Computed values

- AlGaAs2 (Cm), (010) surface, 6.0 Å film: DFT-LDA E_vac − E_VBM 5.58 eV
- PbSnSSe (R3m), (11-20) surface, 8.5 Å film: r2SCAN meta-GGA (remark: doubtful: it includes the strain energy of another functional's geometry) E_surf 0.21 J/m²
- ordered MgGa0.5Al1.5O4 (#8), neutral O monovacancy (V_O) (site 2 of 8), 28-atom simulation cell: GGA-PBEsol average outward breathing displacement of the defect's nearest neighbours -0.088 Å, maximum host-atom displacement Δr_max 0.945 Å
- CsI (cesium iodide), (001) thin film, approximately 8 Å thick: GGA-PBEsol calculated minimum vertical band gap 4.000 eV
- NiRuSi2 (#4): GGA-PBEsol B0 232 GPa
- GeBiSbSe4, Sn on the Sb site (Sn_Sb) in a sheet, on 1 of 4 sublattice sites: HSE06 hybrid DFT highest spin magnetic moment among all atomic sites 0.110 μB
- Si (silicon), (1 1 1) surface, H-terminated 9.5 Å slab: r2SCAN meta-GGA calculated minimum vertical band gap 2.086 eV; vs measured: bulk Si (Fd-3m): smallest direct gap 3.45 eV (low temperature)
- FeB (iron monoboride) (#63), (0 0 1) surface, d_slab = 5.9 Å: GGA-PBEsol E_surf 3.47 J/m²
- ordered Cd0.5Hg0.5Te (#156), (11-20) surface, d_slab = 6.9 Å: AM05 E_vac − E_CBM 3.44 eV
- CuO (cupric oxide), (101) thin film, around 8 angstroms thick, outermost oxygen swapped out for selenium: r2SCAN meta-GGA (remark: doubtful) vacuum work function 5.10 eV
- 1T-PtSe2 (P-3m1), under -2% of biaxial strain in the (0001) plane: GFN1-xTB (tight binding) density of states N(E) averaged over approximately EF ± 0.4 eV 0.434 states/eV per atom
- ordered Hf0.5Zr0.5O2 (#119), Ta on the Hf site (Ta_Hf), on 1 of 5 sublattice sites: GGA-PBEsol a 3.998 Å, c 10.47 Å, average bond length at the dopant site (6 nearest neighbors) 2.008 Å, relative change in volume per atom -0.757 %
- C15 Zn2Zr (#227), neutral Zn monovacancy (V_Zn), 24-atom simulation cell: GGA-PBEsol (remark: doubtful) density of states N(E) averaged over approximately EF ± 0.4 eV 0.978 states/eV per atom
- RuNi7Si4 (C2/m): PET-OMat-S (machine-learned potential) (remark: without LO-TO splitting) ω_max(Γ) 418 cm^-1
- cubic Laves phase Al2Ca, Cd on the Al site (Cd_Al), on 1 of 32 sublattice sites: DFT-LDA density of states N(E) averaged over approximately EF ± 0.4 eV 0.505 states/eV per atom
- Ge5Sn (#119), (1 0 0) surface, H-terminated 4.1 Å slab: GGA-PBEsol E_vac − E_VBM 4.75 eV
- AgNaTe (#129), neutral native Te interstitial (Te_i), pure-element reservoirs, 24-atom supercell: SevenNet-l3i5 (machine-learned potential) E_form 1.38 eV
- MoReS4 (Cm), sheet, 1 layer: rev-vdW-DF2 (remark: doubtful: it includes the strain energy of another functional's geometry) heat of formation -0.66 eV atom⁻¹
- BiSbN2F2 (C2/c), sheet, 1 layer: PET-MAD-S 1.6+D3(BJ) (machine-learned potential) heat of formation -0.77 eV atom⁻¹
- HgZnSeTe (R3m), (11-20) surface, 6.5 Å film: r2SCAN meta-GGA E_vac − E_CBM 4.24 eV
- ordered W0.5Mo0.5N (#44), neutral native N interstitial (N_i), pure-element reservoirs, 32-atom supercell: GGA-PBE E_form 3.59 eV
- Co3Fe, (001) thin film, ≈8-Å-thick layer, film plane {111} in the underlying cubic frame, outermost Fe exchanged for Al: GGA-PBEsol density of states N(E) averaged over approximately EF ± 0.2 eV 1.178 states/eV per atom, spin polarization ratio near the Fermi energy -56.82 %, highest spin magnetic moment among all atomic sites 1.538 μB
- SnZrGe2O8 (#2): r2SCAN meta-GGA heat of formation -2.16 eV atom⁻¹
- Nb2PdSe3S3, nanosheet: GGA-PBEsol calculated Eg 0.00 eV
- ferroelectric lithium niobate, (11-20) surface, d_slab = 10.3 Å: HSE06@PBE E_vac − E_VBM 8.13 eV
- SnPbMg2Li4 (#166), neutral Li-on-Sn antisite (Li_Sn), 32-atom simulation cell: MS2 density of states N(E) averaged over approximately EF ± 0.4 eV 0.268 states/eV per atom
- AgLi3Cl3Br (#107), (1 0 0) surface, d_slab = 7.8 Å: MACE-MPA-0+D3(BJ) (machine-learned potential) E_surf 0.34 J/m²
- HfSnSi2O8 (#44): GGA-PBE avg. distance from Hf to its 4 NNs 2.058 Å
- MoHfN2 (#143), neutral Mo-on-Hf antisite (Mo_Hf) (6-fold site), 36-atom simulation cell: r2SCAN meta-GGA average outward breathing displacement of the defect's nearest neighbours -0.045 Å, maximum host-atom displacement Δr_max 0.058 Å
- zinc-blende SiGe (F-43m), (110) surface, 7.9 Å film, hydrogen-capped: HSE06@PBE calculated Eg 1.84 eV; vs measured: Si0.5Ge0.5 (alloy, amorphous): optical gap 1.43 eV (film, hydrogenated a-Si,Ge:H, about 50 at.% Ge, magnetron sputtered, Tauc plot)
- VTi5C6 (#12), (0 1 0) surface, d_slab = 13.6 Å: PET-OMat-S (machine-learned potential) E_surf 3.28 J/m²
- rock-salt barium telluride, (1 1 0) surface, d_slab = 4.9 Å: HSEsol E_vac − E_VBM 4.95 eV; vs measured: BaTe (cubic, Fm-3m): ionisation energy 4.8 eV (298 K, photoelectric threshold)